{"compound": "ScTi3N4", "space_group": "I4/mmm", "method": "r²SCAN", "density [g/cm3]": 5.13, "E_hull (compound itself excluded from the hull) [meV per atom]": 25, "cohesive energy [eV/atom]": 6.63, "D(EF) [per eV per atom]": 0.34}